First-principles data

Formula & Space group & System & Functional & Upper cut-off frequency enclosing 50% of the integrated spectral thermal conductivity κ(ω) [cm^-1] & Upper cut-off frequency enclosing 90% of the integrated spectral thermal conductivity κ(ω) [cm^-1] \\
\hline
V(PO₄)F & C2/c, monoclinic & at 600 K & r²SCAN+U & 86 & 360 \\
sulvanite Cu₃NbS₄ & - & at 600 K & r²SCAN & 41 & 79 \\
YCuSeS & P3m1 & at 300 K & r²SCAN & 33 & 89 \\
PtP₂S₆ & R3, rhombohedral & at 600 K & r²SCAN+rVV10 & 50 & 87 \\
Rb₂Al₂Sb₃ & C2/m, monoclinic & at 300 K & r²SCAN+rVV10 & 32 & 85 \\
Ca2B2O5 & P21/c & at 300 K & r²SCAN & 74 & 190 \\
SrAl2Se4 & Cccm & at 600 K & r²SCAN+rVV10 & 46 & 163 \\
YSbF₈ & P2₁/m, monoclinic & at 300 K & r²SCAN & 45 & 359 \\